B3LYP-D4/C-PCM with 12 explicit outer waters run on aqueous species Sc(C2H5NO2)(OH)(H2O)4²⁺, pentagonal bipyramidal, singlet, ligand bound by 2 carboxyl O, protonated at amine N; ligand, in any protonation state: glycinate finished: average distance from scandium to the coordinated carboxyl oxygen = 2.305 angstrom, Sc–O(H) bond length (avg.) = 1.953 angstrom, average Sc–Ow bond distance = 2.219 angstrom, number of H-bonds donated to outer-shell waters = 10, number of H-bonds accepted by the solute from the outer waters = 3
harmonic transition-state theory on r²SCAN+rVV10//rev-vdW-DF2 run on the reaction IrH(PF3)4* → Ir(PF3)4* + H* on Si-terminated IrSi(011) (axes b < a < c) (remark: the same calculation in rev-vdW-DF2 missed its lab check on barriers; the barrier may be too low, as DFT didn't follow the whole path) finished: log10 k_fwd (s⁻¹) at 200 °C = 11.0, log10 k_fwd (s⁻¹) at 300 °C = 11.4, log10 k_fwd (s⁻¹) at 400 °C = 11.6, base-10 logarithm of the per-site reverse rate constant in s⁻¹ at 300 °C and unit coverages = 5.1, log10 of the reactive sticking probability at 300 °C = 0.0
HSE run on wurtzite CdS [P6_3mc], P_S defect, with the pure elements as reservoirs (remark: not checked against measurements) finished: defect formation enthalpy with the Fermi energy at midgap = 2.49 eV, favoured charge state with the Fermi energy at the middle of the band gap = -1 e, formation energy in the +3 charge state with the Fermi level at the valence band maximum = 1.24 eV, formation energy in the +1 charge state with the Fermi level at the valence band maximum = 2.17 eV, formation energy in the 0 charge state with the Fermi level at the valence band maximum = 2.79 eV, formation energy in the -1 charge state with the Fermi level at the valence band maximum = 3.60 eV
HSE06 on r²SCAN geometries run on a-InGaZnO4 cooled at a rate of 3 × 10¹² K/s, In atom (neighbours O at 2.09, 2.13, 2.15, 2.24, 2.25 and 2.26 Å; nearest metal Ga at 2.89 Å; 2.22 Å from the defect) at an O vacancy (charge +2; the missing O was bonded to 3 In; nearest metals In at 2.2 Å, In at 2.3 Å, In at 2.4 Å, Zn at 2.8 Å and Ga at 3.4 Å) (remark: such values missed their lab check, which had only other elements; a learned potential made the glass; includes a lasting rearrangement of the glass; the sign means little, as η is near 1) finished: ¹¹⁵In NQCC (C_Q) = -207 MHz, electric field gradient asymmetry parameter = 0.91
transition-state theory on ωB97M-V//r²SCAN+rVV10 with a CCSD(T) cluster correction run on Si(111) with one H bonded to every outermost Si atom, etch step (*Si)SiH3 + HCl(g) → *SiH + SiH3Cl(g) (HCl breaking the last Si-Si back bond), 1.15 nm² cell (remark: r2SCAN+rVV10 missed its lab check on barriers) finished: log10 r (r in s⁻¹ per free site) from the gas phase at 1 Torr, 25 °C = -22.9, log10 r (r in s⁻¹ per free site) from the gas phase at 1 Torr, 250 °C = -12.1, log10 r (r in s⁻¹ per free site) from the gas phase at 1 Torr, 600 °C = -6.2, log10 k_ads→TS (s⁻¹) at 25 °C, adsorbed state as reactant = -16.0
ωB97X-D3(BJ) run on gaseous P(NCO)3⁺, doublet, cation of: tris(isocyanato)phosphine finished: q_Hirshfeld(P) = 0.62 e, Hirshfeld charge on each isocyanato ligand = 0.13 e, Hirshfeld ρs(P) = 0.55, Hirshfeld spin population on each isocyanato ligand = 0.15
PBEsol ΔSCF on r²SCAN+rVV10 geometries run on trimethylsilylated α-cristobalite SiO2(101) (2.4 OSiMe3/nm², 2.4 OH/nm²), O atom (bonded to C and Al) of intact adsorbed AlMe2(OiPr), coverage 0.61 per nm² (remark: not checked against measurements; one of several forms of this termination) finished: ΔEB(O 1s) relative to gas-phase Al(CH3)2(OiPr) (O bonded to C and Al) = -1.73 eV
PBE0-D3(BJ)//ωB97X-D3(BJ) run on gas-phase ion-pair formation e⁻ + BBr3(PMe3) → BBr3⁻ + PMe3⁺ + e⁻ (remark: not checked against measurements) finished: thermodynamic energy threshold E_thr at 0 K = 8.29 eV
harmonic transition-state theory on RPBE//rev-vdW-DF2 run on the reaction Al(CH2CHCH2)I2* → AlI2* + CH2CHCH2* on Al/Co-terminated CoAl(110) (remark: only an estimate, as no saddle converged) finished: log10 of the reactive sticking probability at 300 °C = 0.0
rev-vdW-DF2 run on transition state for diffusion of H into the stepped Mo(321) surface, the most weakly bound atom of an adsorbed layer of 14.4 H atoms/nm² (8 per cell), with the others left on the surface, between its most stable site on the surface and that up to 2.15 Å deep finished: height of H relative to the top atomic plane of the clean surface = -1.13 angstrom, H–Mo NN distance = 1.79 angstrom, distance d_H–H to the nearest neighbouring H of the overlayer = 2.30 angstrom, H Bader charge = -0.49 e
r²SCAN run on orthorhombic Si2N2O [Cmc2_1], v_O defect, charge -2 (remark: such values missed their lab check; the frozen core may make Si's shifts 10 to 20% too large) finished: initial-state Si 2p core-level binding energy shift relative to the pristine crystal for an atom 1.2 Å from the defect center = -2.44 eV, initial-state Si 2p core-level binding energy shift relative to the pristine crystal for an atom 1.3 Å from the defect center = -1.70 eV, initial-state Si 2p core-level binding energy shift relative to the pristine crystal for an atom 3.0 Å from the defect center = -1.96 eV, initial-state Si 2p core-level binding energy shift relative to the pristine crystal for an atom 3.3 Å from the defect center = -1.29 eV, initial-state chemical shift of the silicon 2p binding energy, referenced to the perfect host, for the atom with the 3rd highest value among 3 distinct kinds located 3.6 Å from the centre of the defect = -1.48 eV, initial-state Si 2p core-level binding energy shift relative to the pristine crystal for an atom 3.6 Å from the defect center (2nd highest value among 3 inequivalent site types at that distance) = -1.34 eV
scalar-relativistic ωB97M-V run on isolated neutral Ca–Sc diatomic system, lowest electronic state found, relative to the separate atoms (remark: not checked against measurements) finished: interaction potential at an internuclear distance of 1.1 Å = 59.48 eV, interaction potential at an internuclear distance of 1.2 Å = 41.04 eV, interaction potential at an internuclear distance of 1.3 Å = 28.56 eV, interaction potential at an internuclear distance of 1.4 Å = 19.92 eV, interaction potential at an internuclear distance of 1.5 Å = 13.93 eV, interaction potential at an internuclear distance of 1.6 Å = 9.838 eV
PBEsol (partly with r²SCAN force constants) + T-matrix run on corundum (Al2O3), W_Al defect, charge +3 (remark: not checked against measurements; the defect's scattering is probably a little low; a weak resonance can come from the cell's size) finished: phonon-scattering resonance frequency f_res = 3.3 THz
RPBE//r²SCAN+rVV10 run on (2×2) phase of oxygen on Ru(0001) (0.25 monolayer, threefold hcp sites) after fluorine adsorption to a coverage of 23.8 atoms nm⁻², reaction HF(g) → F(surface) + 1/2 H2(g), 1.01 nm² cell (remark: r2SCAN+rVV10 missed its lab check; a rebuilt layer, which a real surface needn't reach) finished: mean reaction energy between zero coverage and this coverage = 0.62 eV
transition-state theory on ωB97M(2)//PBE0-D3(BJ) run on gas-phase reaction Rh(acnac)3 + NH3 → Rh(NH2)(acnac)2 + Hacnac, acnac: 4-methylamino-3-penten-2-onato (remark: not checked against measurements; the saddle lies below the separated products; the barrier from the reactants' complex may be much higher) finished: lg(k′/s⁻¹) at 200 °C and 100 Pa coreactant partial pressure, pseudo-first-order = -7.3, lg(k′/s⁻¹) at 300 °C and 100 Pa coreactant partial pressure, pseudo-first-order = -4.2, lg(k′/s⁻¹) at 400 °C and 100 Pa coreactant partial pressure, pseudo-first-order = -2.7
RPBE//rev-vdW-DF2 run on surface-bound MoO2Br2 on silicon-terminated Mo3Si(110) (remark: the same calculation in rev-vdW-DF2 missed its lab check) finished: E_ads (negative if bound) = -1.33 eV, ΔE_form (ref. Mo(s), HBr(g), H2O(g), H2(g)) = -2.21 eV
LAK on r²SCAN geometries run on amorphous In2O3, In atom (bonded to 5 O at 2.06 to 2.22 Å), defect-free, quenched sample 2 (remark: such values missed their lab check, which had only other elements; a learned potential made the glass) finished: ¹¹⁵In NQCC (C_Q) = 227 MHz
a collision-limit estimate on PBE0-D3(BJ) run on gas-phase reaction ZnPh2 → ZnPh + Ph (remark: not checked against measurements) finished: upper-limit estimate of log10(k∞ / s⁻¹) at T = 200 °C = -17.2, upper-limit estimate of log10(k∞ / s⁻¹) at T = 300 °C = -10.7, upper-limit estimate of log10(k∞ / s⁻¹) at T = 400 °C = -6.2
r²SCAN+rVV10 run on clean platinum (111) surface, reaction [C5H6O2]H* + Hf(NMe2)4 → [C5H6O2]Hf(NMe2)3* + HNMe2 (Hf(NMe2)4 = tetrakis(dimethylamido)hafnium) at a full inhibitor layer of acetylacetone (enol) (bound by Hacac → C5H7O2* + ½ H2; 2.4 per nm²), 1.67 nm² cell finished: reacting H···N separation at the transition state = 1.88 angstrom, reacting Hf···O separation at the transition state = 3.54 angstrom, reacting O···H separation at the transition state = 1.01 angstrom, reacting Hf···N separation at the transition state = 2.11 angstrom
r²SCAN on r²SCAN+rVV10 geometries run on non-crystalline SiCN hydrogenated to 21 at.% H (cell formula Si46N32C26H28), one Ar atom, at one cell's bottleneck, in a ring of 9 Si, 4 C and 5 N atoms, centred 1.34 Å from the nearest atom of the undisturbed glass, closest contact Ar to H 2.05 Å (remark: not checked against measurements; the glass is a bond-switching model) finished: Ea for permeation (highest transition state on the easiest route through the glass vs. the free gas) = 2.91 eV, diffusion barrier (highest point on the lowest-barrier path through the glass, relative to the lowest-energy site) = 2.54 eV
LC-ωPBE-D3(BJ)/SMD//B3LYP-D4 run on aqueous cleavage of the Si-C bond of Si(OH)3-CH2NH2 (a cluster model of a low-k film, as made or after a plasma) by HF, 3 further explicit waters, etchant at 1 mol/L, associative path (remark: this method missed its lab check) finished: ΔG‡ at 25 °C (maximum rise in G from the reactants or any prior minimum) = 125.6 kJ mol⁻¹, lg(k/s⁻¹) per bond from Eyring theory at 25 °C and c(etchant) = 1 mol/L = -9.2
ωB97M-V//ωB97X-D3(BJ) run on gas-phase dissociative electron attachment e⁻ + WCp → W⁻ + Cp (remark: not checked against measurements; a ground state's spin is unsure; a structure keeps a stray imaginary mode) finished: thermodynamic energy threshold E_thr at 0 K = 2.32 eV
RPBE on r²SCAN+rVV10 geometries run on a shorted capacitor of polar (Pca21) Hf0.5Zr0.5O2 (001) between Mo(110) electrodes, 8 cation planes thick, ordered alloy, bcc Mo strained to fit the film, abrupt single-domain model, polarization counted from cubic fluorite, with 1/2 O removed and 1/2 F added for each outermost cation at its top interface, polarized away from the top interface (remark: not checked against measurements) finished: shift in the top-electrode electron injection barrier, referenced to the stoichiometric interface = -0.08 eV
PBEsol on HSE06 geometries run on 4H-SiC [P63mc], As on Si's site next to a vacancy of C, 4H polytype, charge +2, spin 1/2, on the hexagonal site of C and the hexagonal site of Si, about C3v symmetry, nucleus: Si with 4 C at 1.87 to 1.93 Å, 5.33 Å from the atom with the most spin, mean of 6 alike (remark: the isotropic part lacks core polarization) finished: Fermi-contact hyperfine coupling a for silicon-29 = -3.58 MHz, anisotropic HF interaction constant b for ²⁹Si (defined by A∥ = a + 2b) = -0.24 MHz
PBE0-D3(BJ)//ωB97X-D3(BJ) run on gas-phase dissociative ionization e⁻ + Hf(OtBu)4 → Hf(OtBu)3 + OtBu⁺ (rearranged) + 2 e⁻ (remark: not checked against measurements) finished: thermodynamic energy threshold E_thr at 0 K = 10.98 eV
RPBE//rev-vdW-DF2 run on AlH2(CH3)* dissociation into AlH2* and CH3* on the Al/Ni-terminated NiAl(110) surface finished: activation energy from the adsorbed reactant = 1.05 eV, transition-state energy relative to the gas-phase reactant = -0.55 eV
PBE0-D3(BJ)/SMD//B3LYP-D4 run on aqueous cleavage of the Si-O bond of SiH-O at a corner of the cage Si4O6, whose other corners bear H (a cluster model of hydrogen silsesquioxane) by HF with H3O⁺, 3 further explicit waters, etchant at 1 mol/L, its parts already together, associative path (remark: this method missed its lab check) finished: ΔG‡ at 25 °C (maximum rise in G from the reactants or any prior minimum) = 45.4 kJ mol⁻¹, log10(k_Eyring/s⁻¹) per bond at 25 °C with 1 mol/L pre-associated etchant = 4.8
ωB97M-V//ωB97X-D3(BJ) run on gas-phase reaction H2O + cyclo[OSiH2OSiH2OSiH2OSiH2] → HOSiH2OSiH2OSiH2OSiH2OH, second reactant: a molecular model of a siloxane ring of four Si; surface modeled: silica (remark: not checked against measurements) finished: activation enthalpy at 298 K relative to the separated reactants on the singlet surface = 103.4 kJ mol⁻¹
LAK on r²SCAN geometries run on amorphous Ga2O3, Ga atom (neighbours O at 1.87, 1.92 and 1.94 Å; nearest metal Ga at 2.88 Å; 1.91 Å from the defect) with the most spin in its sphere at an O vacancy (charge +1; the missing O was bonded to 2 Ga; nearest metals Ga at 1.7 Å, Ga at 1.9 Å, Ga at 3.0 Å, Ga at 3.5 Å and Ga at 3.6 Å) (remark: not checked against measurements; a learned potential made the glass; the isotropic part lacks core polarization; this form is never the stable one in HSE06) finished: a_iso for ⁶⁹Ga = 3013 MHz, smallest-magnitude principal component of the ⁶⁹Ga HFC tensor = 2936 MHz, ⁶⁹Ga hyperfine coupling Ayy (intermediate-magnitude principal value) = 2939 MHz, largest-magnitude principal component of the gallium-69 hyperfine interaction = 3165 MHz
r²SCAN ΔSCF on r²SCAN+rVV10 geometries run on HfO2(-111) (monoclinic, hydroxylated, 2.3 terminal OH nm⁻² + 2.3 bridging OH nm⁻²), Cl atom (bonded to Si, and to Hf of the surface; one of 3 alike) of intact adsorbed Si2Cl6, coverage 0.76 per nm² (remark: its lab check passed, but had no case like this; partly dissociated, with a bond stretched by over 18%; at best metastable, as a reacted form is lower) finished: EB(Cl 2p3/2) (adsorbate-free surface E_vac = 0, calibrated to one experimental line) = 203.58 eV
LAK on r²SCAN geometries run on amorphous In-Ga-Zn oxide (In:Ga:Zn = 5:1:6), H atom (neighbours In at 1.80 Å (which has 4 O), In at 2.22 Å (5 O); nearest O at 2.63 and 2.67 Å) at an O vacancy holding one H (charge 0; as H on metal; the missing O was bonded to 3 In and 1 Ga; nearest metals In at 2.2 Å, Ga at 2.5 Å, In at 2.7 Å, In at 2.9 Å and Zn at 3.4 Å) (remark: a learned potential made the glass; it may ionize in a larger cell; this form is never the stable one in HSE06) finished: spin-up minus spin-down s-electron count in the atomic PAW sphere = 0.002 electrons
RPBE on r²SCAN geometries run on tetragonal CuAl2 [I4/mcm], zirconium diffusing by the vacancy mechanism, on Al's site, paired with a vacancy of Al (remark: not checked against measurements) finished: vacancy–solute binding energy, positive for attraction = 1.12 eV